Q: What does r2SCAN with HSE06 band edges give for a S-site vacancy (V_S) in wurtz-stannite Cu2CdSiS4 (4b position, fractional coordinates 0.22, 0.84, 0.87)?
A: The transition level above valence band (+2/0) is 0.32 eV, the transition level below conduction band (+2/0) is 2.01 eV, the transition level above valence band (0/-1) is 1.95 eV, the transition level below conduction band (0/-1) is 0.39 eV, the transition level above valence band (-1/-2) is 2.16 eV and the transition level below conduction band (-1/-2) is 0.17 eV.

Task: estimate the HSE06 result for a H–Y defect pair (H_i–Y_Ti) in anatase (TiO2).
Answer: binding energy (positive if they attract) (Fermi level at mid-gap) 0.41 eV, binding energy (positive if they attract) (Fermi level at the conduction band's bottom) 0.41 eV and binding energy (positive if they attract) (between neutral defects) 3.11 eV

Q: What does r2SCAN give for a single silver impurity atom in Ta4AlC3 MAX phase (remark: it replaces Al)?
A: The heat of solution at saturation is 0.41 eV and the change of volume is 1.5 Å³ per solute atom.

Q: What does r2SCAN give for the (113) surface of platinum silicide (Pt4Si) in P4/nmm (top layer 2 Pt, then Si)?
A: The tensile surface stress averaged over directions is 3.5 N/m.

Task: estimate the HSE06 result for H in an interstitial position (H_i) in 10H-ZnS.
Answer: transition level above valence band (+1/-1) 2.23 eV and transition level below conduction band (+1/-1) 1.15 eV

Q: What does HSE06 give for an Y–La defect pair (Y_Zr–La_Zr) in ordered Hf0.5Zr0.5O2 in Pc (alloy with ordered site occupancy)?
A: The binding energy (positive if they attract) (Fermi level at mid-gap) is -0.15 eV, the binding energy (positive if they attract) (Fermi level at the conduction band's bottom) is -0.15 eV and the binding energy (positive if they attract) (between neutral defects) is 0.66 eV.

Q: What does r2SCAN give for the (101) surface of Sc3PtSi3 in Pnma (ending in Pt over Si and Sc)?
A: The outer atoms move out from slab middle (Pt) is -0.62 Å.

Q: What does r2SCAN+rVV10 give for the (001) surface of AgOCN in P21/m (ending in O over C and N, from the bulk band edges)?
A: The ionization energy is 7.65 eV.

Task: estimate the r2SCAN with HSE06 band edges result for an O-site vacancy (V_O) in silver tantalum oxide (AgTaO3) in R-3c (assuming phase equilibrium with the bulk decomposition products) (remark: further charges may be stable).
Answer: formation energy with Fermi level at valence band top (charge +2) -0.97 eV, formation energy with Fermi level at valence band top (charge +1) 1.91 eV and formation energy with Fermi level at valence band top (charge 0) 4.55 eV

Q: What does r2SCAN give for the (100) surface of barium bismuth oxide (Ba2Bi2O5) in P21/c (top layer half a plane of O, then Bi)?
A: The surface energy is 0.31 J/m2.

Q: What does r2SCAN give for the (010) surface of barium bismuth oxide (BaBi2O5) in Cmcm (top layer 3 O, then 2 Bi)?
A: The work function is 4.66 eV.

Task: estimate the HSE06 result for the (10-14) surface of ilmenite-type LiNbO3 in R-3 (top layer O, then 2 O, from the bulk band edges).
Answer: ionization energy 8.65 eV

Task: estimate the r2SCAN+rVV10 result for Co(C10H8N2)(C2O4) in C2.
Answer: exfoliation energy 14.3 meV/Å², exfoliation energy 32 meV/atom, layer ionisation energy 4.24 eV and layer electron affinity 3.20 eV

Task: estimate the r2SCAN with HSE06 band edges result for Al incorporated on the Ti sublattice (Al_Ti) in titanium tin oxide (TiSnO4) in Cm (2a site at (0, 0, 0)).
Answer: zero phonon line (electron capture at charge 0) 2.89 eV, relaxation energy (electron capture at charge 0) 1.17 eV, mean phonon energy (electron capture at charge 0) 56 meV, lower bound on the Huang Rhys factor (electron capture at charge 0) 20.9, classical barrier to nonradiative capture (electron capture at charge 0) 0.63 eV and emission peak if radiative (electron capture at charge 0) 1.72 eV

Q: What does HSE06 give for H in an interstitial position (H_i) in fibrous red P?
A: The transition level above valence band (+1/-1) is 1.61 eV and the transition level below conduction band (+1/-1) is 0.74 eV.

Task: estimate the r2SCAN result for the (010) surface of forsterite (Mg2SiO4) in Pnma (top layer half a plane of Mg, then O, from the bulk band edges).
Answer: electron affinity 1.35 eV

Task: estimate the r2SCAN with HSE06 band edges result for Zr incorporated on the Sc sublattice (Zr_Sc) in ScAlTeO6 in P-31c (Δμ at the growth limit of lowest defect ΔHf).
Answer: formation energy with Fermi level in mid gap 0.21 eV

Task: estimate the r2SCAN+rVV10 result for the (010) surface of GeSe2F5 in C2/m (top layer GeSe2F5, then GeSe2F5).
Answer: tensile surface stress averaged over directions -0.2 N/m

Task: estimate the r2SCAN result for the (110) surface of lutetium zirconium antimonide (LuZrSb) in I4/mmm (top layer half a plane of Zr, then LuSb).
Answer: work function 3.51 eV

Q: What does HSE06 give for interstitial F in diamond cubic Si in Fd-3m (remark: shallow levels aren't counted)?
A: The highest stable charge is 1 e and the lowest stable charge is -1 e.

Q: What does r2SCAN with HSE06 band edges give for N incorporated on the S sublattice (N_S) in tetragonal Al2S3 (Wyckoff site 16h, x = 0, y = 0.01, z = 0.75, growth conditions giving the lowest defect formation energy) (remark: further charges may be stable)?
A: The formation energy with Fermi level at valence band top (charge +1) is 2.62 eV, the formation energy with Fermi level at valence band top (charge 0) is 1.82 eV and the formation energy with Fermi level at valence band top (charge -1) is 2.56 eV.

Task: estimate the r2SCAN result for the (001) surface of Ca2ZnSbN in P4/mmm (top layer half a plane of ZnSb, then Ca2N).
Answer: tensile surface stress averaged over directions 0.6 N/m

Task: estimate the r2SCAN+rVV10 with HSE06 band edges result for Te incorporated on the Sb sublattice (Te_Sb) in chalcostibite CuSbS2 (remark: further charges may be stable).
Answer: zero phonon line (hole capture at charge -1) 0.89 eV, relaxation energy (hole capture at charge -1) 0.24 eV, mean phonon energy (hole capture at charge -1) 18 meV, lower bound on the Huang Rhys factor (hole capture at charge -1) 13.2, classical barrier to nonradiative capture (hole capture at charge -1) 0.45 eV and emission peak if radiative (hole capture at charge -1) 0.66 eV

Task: estimate the HSE06 result for F on O's site next to a vacancy of Ge in rutile GeO2 in P42/mnm (remark: F_O–v_Ge can rearrange into a lower defect).
Answer: transition level above valence band (-2/-3) 1.78 eV and transition level below conduction band (-2/-3) 1.95 eV